Calculated properties

ScSiH in Cmcm by r²SCAN => volume per atom 12 Å3/atom